Simulation summary

Sr2SiO4 in P2_1/m by rigid-ion Morse (force field) (remark: without LO-TO splitting) → highest optical phonon frequency at Γ 882 cm^-1
Pt2MgSi2 in C2/m by DFT-PBEsol → volume per atom 16.4 Å³/atom
Cu2ThK2S4 in C2/m, at 4.5 GPa by HISS → lowest zone-center optical phonon frequency (negative if imaginary) 82.05 cm^-1
Pd2VTiSi4 in P4/mmm by N12 → heat of formation -0.64 eV per atom
LaZn2Al2 in P4/mmm by DFT-PBEsol → lowest zone-center optical phonon frequency (negative if imaginary) 129.1 cm^-1, ρab (phonon-limited, 300 K) 14.08 uOhm cm, phonon-induced electrical resistivity in the c direction at 300 K 18.84 uOhm cm, electron-phonon coupling strength λ 0.246, electron mean free path at 300 K 13.79 nm
CN in Pnnm, -0.5% biaxial strain in the (010) plane by DD-r2SCANH → calculated bandgap energy 5.67 eV
TaNb5C3N3 in P3m1 by DFT-PBEsol → lowest zone-center optical phonon frequency (negative if imaginary) 70.81 cm^-1, ρab (phonon-limited, 300 K) 24.15 uOhm cm, phonon-induced electrical resistivity in the c direction at 300 K 19.76 uOhm cm, electron-phonon coupling strength λ 0.531, electron mean free path at 300 K 5.405 nm
ZnSiPSb in I2_12_12_1 by mBEEF → heat of formation -0.10 eV per atom